First-principles data

formula & system & method & remark & log10(k_des/s⁻¹) at 200 °C & log10(k_des/s⁻¹) at 300 °C & log10(k_des/s⁻¹) at 400 °C \\
\hline
HN(CH3)2 adsorbate on γ-phase TiAl(110) with Al termination & - & detailed balance with unit sticking on optB88-vdW//rev-vdW-DF2 & the same calculation in rev-vdW-DF2 missed its lab check on binding energies & 5.2 & 7.1 & 8.5 \\
SiHF3 adsorbed on the Rh(111) surface & - & detailed balance with unit sticking on r²SCAN+rVV10//rev-vdW-DF2 & the same calculation in rev-vdW-DF2 missed its lab check on binding energies; some starts fell apart, so it may be short-lived; the slab's lower magnetic state isn't used & 11.9 & 12.4 & 12.7 \\
CH3CH2CH3 on the Si-terminated (111) surface of CoSi2 & - & detailed balance with unit sticking on optB88-vdW//rev-vdW-DF2 & the same calculation in rev-vdW-DF2 missed its lab check on binding energies & 11.7 & 12.2 & 12.5 \\
SiH3N(CH3)2 on the Si-terminated PtSi(011) surface (axes b < a < c) & - & detailed balance with unit sticking on rev-vdW-DF2 & this method missed its lab check on binding energies & 4.3 & 6.6 & 8.2 \\
atomic F adsorbed on Si-terminated C54-TiSi2(111) & - & detailed balance with unit sticking on RPBE//rev-vdW-DF2 & the same calculation in rev-vdW-DF2 missed its lab check on binding energies & -34.9 & -26.3 & -20.3 \\
Ti(CH3CH(CH3)O)4 adsorbed on N/Ti-terminated TiN(100) & - & detailed balance with unit sticking on rev-vdW-DF2 & this method missed its lab check on binding energies & -18.0 & -10.8 & -5.8 \\
CH4 adsorbed on the Ru(10-15) surface & - & detailed balance with unit sticking on r²SCAN+rVV10//rev-vdW-DF2 & the same calculation in rev-vdW-DF2 missed its lab check on binding energies & 9.4 & 10.1 & 10.5 \\
AlCpI2 adsorbed on Al-terminated θ-CuAl2(001) & - & detailed balance with unit sticking on RPBE//rev-vdW-DF2 & the same calculation in rev-vdW-DF2 missed its lab check on binding energies; an adsorbate has partly split & 6.5 & 8.3 & 9.5 \\
CH2NCCH adsorbate on the Al/Co-terminated CoAl(110) facet & - & detailed balance with unit sticking on RPBE//rev-vdW-DF2 & the same calculation in rev-vdW-DF2 missed its lab check on binding energies & -4.3 & -0.2 & 2.6 \\
SiI3N(C(CH3)(NCH3))(CH3) adsorbed on Si-terminated MnP-type RhSi(011) (axes b < a < c) & - & detailed balance with unit sticking on r²SCAN+rVV10//rev-vdW-DF2 & the same calculation in rev-vdW-DF2 missed its lab check on binding energies; a lower, chelated state may have been missed & 3.6 & 6.5 & 8.5 \\
cyclo[CH(SiI3)CHCHCHCH] adsorbed on Ni/Si-terminated NiSi(010) (axes b < a < c) & - & detailed balance with unit sticking on optB88-vdW//rev-vdW-DF2 & the same calculation in rev-vdW-DF2 missed its lab check on binding energies & -6.0 & -1.4 & 1.8 \\
SiCl2F2 on the Si-terminated (111) surface of NiSi2 & - & detailed balance with unit sticking on r²SCAN+rVV10//rev-vdW-DF2 & the same calculation in rev-vdW-DF2 missed its lab check on binding energies & 13.0 & 13.4 & 13.7 \\
SiH3F adsorbed on Ru/Si-terminated CsCl-type RuSi(110) & - & detailed balance with unit sticking on optB88-vdW//rev-vdW-DF2 & the same calculation in rev-vdW-DF2 missed its lab check on binding energies; some starts fell apart, so it may be short-lived & 1.1 & 3.8 & 5.6 \\
chd adsorbed on Mo/N-terminated β-Mo2N(001) & chd: 1,3-cyclohexadiene & detailed balance with unit sticking on optB88-vdW//rev-vdW-DF2 & the same calculation in rev-vdW-DF2 missed its lab check on binding energies & -9.7 & -4.8 & -1.4 \\
NO adsorbate on the Si termination of hexagonal MoSi2(10-11) & - & detailed balance with unit sticking on r²SCAN+rVV10//rev-vdW-DF2 & the same calculation in rev-vdW-DF2 missed its lab check on binding energies; some starts fell apart, so it may be short-lived & -10.1 & -5.3 & -2.0 \\
SiH3Cl adsorbed on the Ir(111) surface & - & detailed balance with unit sticking on r²SCAN+rVV10//rev-vdW-DF2 & the same calculation in rev-vdW-DF2 missed its lab check on binding energies; some starts fell apart, so it may be short-lived & 9.5 & 10.4 & 11.0 \\
HN(CH3)2 adsorbate on the Co/Si-terminated CoSi(100) facet & - & detailed balance with unit sticking on RPBE//rev-vdW-DF2 & the same calculation in rev-vdW-DF2 missed its lab check on binding energies & 11.2 & 12.2 & 12.8 \\
AlF3 adsorbed on Al-terminated RuAl(100) & - & detailed balance with unit sticking on RPBE//rev-vdW-DF2 & the same calculation in rev-vdW-DF2 missed its lab check on binding energies & -4.8 & -1.0 & 1.6 \\
MoF6 adsorbed on the Mo(110) surface & - & detailed balance with unit sticking on RPBE//rev-vdW-DF2 & the same calculation in rev-vdW-DF2 missed its lab check on binding energies; an adsorbed state has a lower form, perhaps behind a barrier & 0.3 & 2.9 & 4.6 \\
CH2CCHCCH adsorbed on Al/Rh-terminated RhAl(110) & - & detailed balance with unit sticking on optB88-vdW//rev-vdW-DF2 & the same calculation in rev-vdW-DF2 missed its lab check on binding energies & -12.5 & -6.8 & -2.9 \\
CH4 adsorbed on Si-terminated Mo3Si(110) & - & detailed balance with unit sticking on rev-vdW-DF2 & this method missed its lab check on binding energies & 11.2 & 11.2 & 11.3 \\
CH3NH2 adsorbed on Si-terminated ZrSi2(021) (axes c < a < b) & - & detailed balance with unit sticking on r²SCAN+rVV10//rev-vdW-DF2 & the same calculation in rev-vdW-DF2 missed its lab check on binding energies & 5.6 & 7.5 & 8.8 \\
Al(N(CH3)2)2Cl adsorbed on a (110)-oriented, aluminum-terminated Al3Ti substrate & - & detailed balance with unit sticking on RPBE//rev-vdW-DF2 & the same calculation in rev-vdW-DF2 missed its lab check on binding energies & 6.7 & 9.0 & 10.5 \\
Al(N(CH3)2)2F surface species on the (Al,Ir)-terminated IrAl(110) facet & - & detailed balance with unit sticking on rev-vdW-DF2 & this method missed its lab check on binding energies & -11.0 & -5.6 & -1.9 \\
Ni(EtCp)2 adsorbed on Ni(111) & - & detailed balance with unit sticking on rev-vdW-DF2 & this method missed its lab check on binding energies & -2.1 & 1.6 & 4.1 \\
SiBr3Cl on the Si-terminated (10-12) surface of NbSi2 & - & detailed balance with unit sticking on rev-vdW-DF2 & this method missed its lab check on binding energies & 12.3 & 13.0 & 13.5 \\
WCl3 adsorbed on the W(110) surface & - & detailed balance with unit sticking on r²SCAN+rVV10//rev-vdW-DF2 & the same calculation in rev-vdW-DF2 missed its lab check on binding energies; some starts fell apart, so it may be short-lived & -42.5 & -31.9 & -24.5 \\